Simulation summary

Calculations on a Cl atom (bonded to 3 Ir of the surface; one of 2 alike) of reacted PCl3 (split into ClP (on Ir) and 2 × Cl (on Ir)) on bare Ir(111) (coverage 0.98 per nm²) with r²SCAN+rVV10 (remark: other products may be lower) yield a shortest Cl(adsorbate)–Ir(surface) bond length of 2.48 Å, a d<sub>max</sub>(Cl–Ir) to the surface of 2.52 Å and a z coordinate relative to the highest non-hydrogen atom of the slab without adsorbate of 1.9 Å.